Calculations on Zn₃BeTe₄ (I4̄2m, No. 121) (temperature: 300) with r²SCAN+rVV10 yield a maximum directional lattice thermal conductivity at 300 K from the Boltzmann transport equation with r2SCAN of 16.14 W/(m·K), a mean κ_lat at 300 K with no phonon–isotope scattering (r2SCAN phonon BTE) of 16.50 W/(m·K), a τ_4ph⁻¹/τ_tot⁻¹ for heat-carrying modes (r2SCAN-BTE, T = 300 K) of 14.3 %, a Λ at κ_cum/κL = 0.5 (r2SCAN phonon BTE, 300 K) of 341.7 nm, a phononic thermal conductivity κph parallel to the crystallographic a axis at 300 K from the BTE at the r2SCAN level of 16.14 W/(m·K) and a BTE-calculated b-direction phonon thermal conductivity κph at 300 K in r2SCAN of 16.14 W/(m·K). Calculations on AlSb with DFT (r2SCAN) yield a maximum directional lattice thermal conductivity at 300 K from the Boltzmann transport equation with r2SCAN of 61.35 W/(m·K). Calculations on BiGeSbO6 (P312) with DFT (r2SCAN) yield a maximum directional lattice thermal conductivity at 300 K from the Boltzmann transport equation with r2SCAN of 6.99 W/(m·K). With DFT (r2SCAN), we obtain for Mg₁₄CdZnO₁₆ (I4/mmm, No. 139) a maximum directional lattice thermal conductivity at 300 K from the Boltzmann transport equation with r2SCAN of 16.10 W/(m·K). Calculations on Lu2Si2O7 (C2/m) with DFT (r2SCAN) yield a maximum directional lattice thermal conductivity at 300 K from the Boltzmann transport equation with r2SCAN of 11.28 W/(m·K). Calculations on NaGe₂N₃ (Cmc2₁, No. 36) with DFT (r2SCAN) yield a maximum directional lattice thermal conductivity at 300 K from the Boltzmann transport equation with r2SCAN of 32.79 W/(m·K). With DFT (r2SCAN), we obtain for Sr₃SbBO₃ (P6₃/mmc, No. 194) a maximum directional lattice thermal conductivity at 300 K from the Boltzmann transport equation with r2SCAN of 2.98 W/(m·K). With DFT (r2SCAN), we obtain for NaZn₂GaTe₄ (I4̄2m, No. 121) a maximum directional lattice thermal conductivity at 300 K from the Boltzmann transport equation with r2SCAN of 2.19 W/(m·K) and a lattice thermal conductivity enhancement on isotopic purification at 300 K (r2SCAN) of 1.28 %. Calculations on scheelite-type BaMoO₄ with DFT (r2SCAN) yield a maximum directional lattice thermal conductivity at 300 K from the Boltzmann transport equation with r2SCAN of 2.75 W/(m·K). With DFT (r2SCAN), we obtain for MgZn₃S₄ (P4̄3m, No. 215) a maximum directional lattice thermal conductivity at 300 K from the Boltzmann transport equation with r2SCAN of 18.99 W/(m·K). Calculations on Na₄TeO₅ (P1̄, No. 2) with DFT (r2SCAN) yield a maximum directional lattice thermal conductivity at 300 K from the Boltzmann transport equation with r2SCAN of 1.42 W/(m·K). With DFT (r2SCAN), we obtain for Ba₂Sc₂O₅ (Ima2, No. 46) (temperature: 300) a maximum directional lattice thermal conductivity at 300 K from the Boltzmann transport equation with r2SCAN of 3.83 W/(m·K), a mean κ_lat at 300 K with no phonon–isotope scattering (r2SCAN phonon BTE) of 3.20 W/(m·K), a τ_4ph⁻¹/τ_tot⁻¹ for heat-carrying modes (r2SCAN-BTE, T = 300 K) of 9.4 %, a Λ at κ_cum/κL = 0.5 (r2SCAN phonon BTE, 300 K) of 48.1 nm, a phononic thermal conductivity κph parallel to the crystallographic a axis at 300 K from the BTE at the r2SCAN level of 2.71 W/(m·K) and a BTE-calculated b-direction phonon thermal conductivity κph at 300 K in r2SCAN of 3.04 W/(m·K). With DFT (r2SCAN), we obtain for Zn3BeO4 (I-42m) a maximum directional lattice thermal conductivity at 300 K from the Boltzmann transport equation with r2SCAN of 23.68 W/(m·K) and a lattice thermal conductivity enhancement on isotopic purification at 300 K (r2SCAN) of 7.66 %. With DFT (r2SCAN), we obtain for K₃Cu₃P₂ (R3̄m, No. 166) a maximum directional lattice thermal conductivity at 300 K from the Boltzmann transport equation with r2SCAN of 1.25 W/(m·K). Calculations on farringtonite Mg₃(PO₄)₂ with DFT (r2SCAN) yield a maximum directional lattice thermal conductivity at 300 K from the Boltzmann transport equation with r2SCAN of 9.89 W/(m·K). Calculations on CdInAlTe₄ (I4̄, No. 82) with r²SCAN+rVV10 yield a maximum directional lattice thermal conductivity at 300 K from the Boltzmann transport equation with r2SCAN of 2.98 W/(m·K).